Computed values

Q: What does rev-vdW-DF2 give for CCHCCHCHCC* on Ru(10-11)?
A: The d(C_ads–Ru_surf), shortest is 1.99 Å and the max. C-C bond length (adsorbate) is 1.49 Å.